Bi2ZnCaBa (space group Cmc21, No. 36) (+1.5% biaxial strain in the (001) plane) was studied in HSE12, where its computed band gap equals 0.54 eV. Al3PtLa2 (space group R-3m, No. 166) (at 2 GPa) was studied in HSEsol, where its computed band gap equals 0.00 eV. InNi9Sb2 (space group P-3m1, No. 164) was studied in AM05, where its computed band gap equals 0.00 eV. SnHgAg2Se2Te2 (space group Fmm2, No. 42) was studied in r²SCAN, where its computed band gap equals 0.00 eV.